Calculated properties

Calculations on In on Ge's site next to N on Ge's site in diamond-cubic Ge in Fd-3m (at the measured lattice, charge -1, spin 1/2, about C3v symmetry, nucleus: Ge with 4 Ge at 2.45 to 2.47 Å, 6.36 Å from the atom with the most spin, mean of 6 alike) with DD-PBE0 on HSE06 geometries (remark: the cell is far too small for this state; sensitive to the k-mesh; the isotropic part lacks core polarization) yield a ⁷³Ge Fermi contact hyperfine interaction of -17.1 MHz and a ⁷³Ge axial hyperfine parameter b (defined by A∥ = a + 2b) of -0.37 MHz.